{"compound": "Hf3ScN5", "space_group": "Cm", "system": "He interstitial defect", "method": "DFT-r2SCAN", "remark": "in a cell of 18 atoms", "binding energy of one added He atom [eV]": -0.84, "volume that one added He atom takes up [Å³]": 0.8}
{"compound": "Li2TeO4", "space_group": "C2/c", "method": "r²SCAN+rVV10", "shear modulus [GPa]": 47, "Young's modulus [GPa]": 117}
{"compound": "MgAg2GeS4 (1 1 2) surface", "space_group": "I-4", "method": "r²SCAN+rVV10", "surface energy [J/m2]": 0.7}
{"compound": "Al19Pt8Y3 (0001) surface", "space_group": "P63/mmc", "method": "the study of adsorption in HSE06 (starting from r²SCAN's structures)", "adsorption energy of CO by HSE06 [eV]": -0.84}
{"compound": "MgBe2P2O8", "space_group": "P-3", "method": "DFT-r2SCAN", "bulk modulus [GPa]": 130}
{"compound": "Pt3IrSi2 (0 1 0) surface", "space_group": "Pmn21", "method": "DFT-r2SCAN", "surface energy [J/m2]": 1.8}
{"compound": "PbSnI6", "space_group": "P-3m1", "method": "r²SCAN+rVV10", "shear modulus [GPa]": 4, "Young's modulus [GPa]": 10}
{"compound": "AlZn16Cd15PTe31", "space_group": "Cm", "method": "HSEsol", "volume [Å³/atom]": 30}
{"compound": "Hf6Sc8N9", "space_group": "R3m", "method": "DFT-r2SCAN", "formation energy [eV/atom]": -1.7}
{"compound": "Al6GaIn8AgO24", "space_group": "Amm2", "method": "r²SCANh", "calculated band gap [eV]": 1.7}
{"compound": "YKTe2 (10-14) surface", "space_group": "R-3m", "method": "band alignment in G0W0 (on r²SCAN's bands)", "electron affinity by G0W0 [eV]": 3.03}
{"compound": "ordered In0.5Ga0.5N", "space_group": "R3m", "method": "the study of doping limits (r²SCAN, against HSE06's band edges)", "p-type doping limit above the valence-band top [eV]": 0.56, "n-type doping limit below the conduction-band bottom [eV]": -2.17}
{"compound": "Cu2CaNa2Si2Se6", "space_group": "C2", "method": "r²SCAN+rVV10", "magnetic moment [μB/atom]": 0.0}
{"compound": "Ga2Hg3S6", "space_group": "Fdd2", "system": "spin polarization neglected", "method": "DFT-r2SCAN", "formation energy [eV/atom]": -0.5}
{"compound": "TaCoSr2O6", "space_group": "Fm-3m", "method": "DFT-r2SCAN", "density [g/cm³]": 7.25, "cohesive energy [eV/atom]": 6.16}
{"compound": "Ti2Cr2N5", "space_group": "C2/m", "method": "DFT-r2SCAN", "largest atomic moment [μB]": 2.00, "magnetisation [T]": 0.00, "lead of parallel spins over the best other order [meV per magnetic atom]": -90}
{"compound": "Co3TeO8", "space_group": "R-3m", "method": "r²SCAN+rVV10", "density [g/cm³]": 5.69, "energy above competing phases [meV/atom]": 93, "cohesive energy [eV/atom]": 4.50, "states at Fermi level [per eV per atom]": 0.06}
{"compound": "CuAu-I ordered InGaAs2", "space_group": "P-4m2", "method": "r²SCAN+rVV10", "formation energy [eV/atom]": -0.4}
{"compound": "InGeAsO6", "space_group": "P42nm", "method": "r²SCAN+rVV10", "shear modulus [GPa]": 99, "Young's modulus [GPa]": 259}
{"compound": "Ag2HgSiTe3Se", "space_group": "Cm", "method": "DFT-HSE06", "calculated band gap [eV]": 0.9}
{"compound": "Cu3Sr4Sb4S12 (1 0 -1) surface", "space_group": "P1", "method": "r²SCAN+rVV10", "surface energy [J/m2]": 0.5}
{"compound": "Sr3Ba6Na4Rb2Te12", "space_group": "P-3m1", "method": "G0W0@r²SCAN (with r²SCAN's spin-orbit coupling added)", "calculated least direct gap by G0W0 with spin-orbit coupling [eV]": 3.23, "calculated excess of the least direct gap over the band gap by G0W0 with spin-orbit coupling [eV]": 0.00}
{"compound": "2H-SiC", "space_group": "P63mc", "method": "DFT-r2SCAN", "magnetic moment [μB/atom]": 0.0}
{"compound": "Ga6La2Ca", "space_group": "P6/mmm", "method": "DFT-r2SCAN", "shear modulus [GPa]": 51, "Young's modulus [GPa]": 121}